Simulation summary

scalar-relativistic ωB97M-V gives the Ge + Hf system (two neutral atoms in free space) (ΔE = E_pair − ΣE_atom, lowest electronic state identified) (remark: not checked against measurements; lacks spin-orbit coupling, which matters here) an interaction energy at a separation of 1 Å of 175.8 eV, an interaction energy at a separation of 1.1 Å of 111.7 eV, an interaction energy at a separation of 1.2 Å of 71.26 eV, an interaction energy at a separation of 1.3 Å of 45.64 eV, an interaction energy at a separation of 1.4 Å of 29.05 eV and an interaction energy at a separation of 1.5 Å of 18.27 eV. scalar-relativistic LDA predicts that the Li + Cr system (two neutral atoms in free space) (ΔE = E_pair − ΣE_atom, lowest electronic state identified) (remark: not checked against measurements) has an interaction energy at a separation of 1.3 Å of 4.999 eV, an interaction energy at a separation of 1.4 Å of 3.370 eV, an interaction energy at a separation of 1.5 Å of 2.204 eV, an interaction energy at a separation of 1.6 Å of 1.318 eV, an interaction energy at a separation of 1.8 Å of 0.088 eV and an interaction energy at a separation of 2 Å of -0.638 eV. scalar-relativistic Hartree-Fock gives the As + Os system (two neutral atoms in free space) (ΔE = E_pair − ΣE_atom, lowest electronic state identified) (remark: not checked against measurements; lacks spin-orbit coupling, which matters here) an interaction energy at a separation of 1 Å of 197.7 eV, an interaction energy at a separation of 1.1 Å of 126.5 eV, an interaction energy at a separation of 1.2 Å of 80.83 eV, an interaction energy at a separation of 1.3 Å of 51.88 eV, an interaction energy at a separation of 1.4 Å of 33.00 eV and an interaction energy at a separation of 1.5 Å of 20.47 eV. scalar-relativistic CCSD(T) gives the Ti + Se system (two neutral atoms in free space) (ΔE = E_pair − ΣE_atom, lowest electronic state identified) (remark: not checked against measurements) an interaction energy at a separation of 0.25 Å of 8070.3 eV, an interaction energy at a separation of 0.3 Å of 5256.8 eV, an interaction energy at a separation of 0.35 Å of 3630.3 eV, an interaction energy at a separation of 0.4 Å of 2564.9 eV, an interaction energy at a separation of 0.45 Å of 1787.9 eV and an interaction energy at a separation of 0.5 Å of 1280.2 eV. scalar-relativistic LDA gives an isolated pair of neutral H and Ge atoms (lowest electronic state found, relative to the separate atoms) (remark: not checked against measurements) an interaction energy at a separation of 0.6 Å of 42.63 eV, an interaction energy at a separation of 0.7 Å of 25.14 eV, an interaction energy at a separation of 0.8 Å of 14.28 eV, an interaction energy at a separation of 0.9 Å of 7.407 eV, an interaction energy at a separation of 1 Å of 3.048 eV and an interaction energy at a separation of 1.1 Å of 0.305 eV. scalar-relativistic Hartree-Fock predicts that the Ti + Au system (two neutral atoms in free space) (ΔE = E_pair − ΣE_atom, lowest electronic state identified) (remark: not checked against measurements) has an interaction energy at a separation of 1.3 Å of 43.71 eV, an interaction energy at a separation of 1.4 Å of 29.17 eV, an interaction energy at a separation of 1.5 Å of 19.71 eV, an interaction energy at a separation of 1.6 Å of 13.27 eV, an interaction energy at a separation of 1.8 Å of 5.749 eV and an interaction energy at a separation of 2 Å of 1.863 eV. scalar-relativistic PBE0 predicts that the Mo + Sb system (two neutral atoms in free space) (ΔE = E_pair − ΣE_atom, lowest electronic state identified) (remark: not checked against measurements) has an interaction energy at a separation of 0.8 Å of 607.0 eV, an interaction energy at a separation of 0.9 Å of 378.8 eV, an interaction energy at a separation of 1 Å of 246.5 eV, an interaction energy at a separation of 1.1 Å of 164.0 eV, an interaction energy at a separation of 1.2 Å of 110.0 eV and an interaction energy at a separation of 1.3 Å of 74.03 eV. scalar-relativistic LDA predicts that an isolated pair of neutral Rb and Mo atoms (lowest electronic state found, relative to the separate atoms) (remark: not checked against measurements) has an interaction energy at a separation of 1.4 Å of 36.11 eV, an interaction energy at a separation of 1.5 Å of 23.90 eV, an interaction energy at a separation of 1.6 Å of 15.60 eV, an interaction energy at a separation of 1.8 Å of 6.531 eV, an interaction energy at a separation of 2 Å of 2.829 eV and an interaction energy at a separation of 2.2 Å of 1.063 eV.